Simulation summary

W transport along the (101̄2)/[12̄10] symmetric tilt grain boundary in hexagonal close-packed Ru
functional: DFT-PBEsol
remark: the same calculation in r2SCAN missed its lab check
E(substitutional W) − E(most stable W state there): 0.00 eV
energy of substitutional W paired with an Ru-site vacancy, relative to the lowest-energy W state there: 1.73 eV